Simulation summary

- (001) monoclinic ordered Sn₀.₅Ge₀.₅Se₀.₁₂₅S₀.₈₇₅ surface [P2₁]: r2SCAN+rVV10 γ_surf 0.26 J/m2
- tetragonal CaMg₈Ag₄ [I4/mmm]: r2SCAN bulk modulus 53 GPa